Simulation summary

an Al vacancy near the interface of Si3N4 on the polar faces of Al0.25Ga0.75N, 3.9 Å into the Al0.25Ga0.75N from interface 2, the N face, (000-1), of Al0.25Ga0.75N against Si3N4, at a site bonded to 4 N / HSE (remark: one site in one model; this method missed its lab check) / vertical transition level relative to the valence band maximum of Al0.25Ga0.75N, q = 0 → -1 2.32 eV / Franck-Condon shift in the final state of the 0 → -1 charge transition 0.74 eV / vertical transition level relative to the valence band maximum of Al0.25Ga0.75N, q = -1 → 0 0.98 eV / Franck-Condon shift in the final state of the -1 → 0 charge transition 0.60 eV / 1D configuration coordinate offset ΔQ, charge states 0/-1 1.5 amu^½ Å